HSE06 hybrid DFT run on lutetium zinc oxide (Lu₂ZnO₄) (C2/m), Al_{Zn}, 1-in-4 replacement finished: a = 13.10 Å, b = 3.529 Å, c = 9.467 Å, average bond length at the dopant site (2 nearest neighbors) = 1.747 Å, relative change in mean atomic volume = 0.150 %
HSE06 hybrid DFT run on Cd₃O₂S (Cc) finished: a = 6.499 Å, b = 11.37 Å, c = 6.459 Å